* N vacancy with added O near the interface of SiO2 on the polar faces of GaN, in the GaN, 1.3 Å away from interface 1 with SiO2, gallium face (0001): r²SCAN (remark: one site in one model; shallow levels aren't counted; a charge that is stable in HSE06 wasn't tried in r2SCAN) stable charge state across the GaN band gap 1 e
* N dangling bond (backed by three Ga) with O in place of the N near the interface of Al2O3 on GaN(0001), in the GaN, 1.2 Å away from interface 2 with Al2O3, nitrogen face (000-1): HSE (remark: one site in one model; shallow levels aren't counted) stable charge state across the GaN band gap 0.00 e
* Si on Ga's site near the interface of Si3N4 on the polar faces of GaN, 5.9 Å into the GaN from interface 1 (Ga-face (0001) GaN against Si3N4), site bonded to 4 N: HISS (remark: one site in one model; shallow levels aren't counted) stable charge state across the GaN band gap 1 e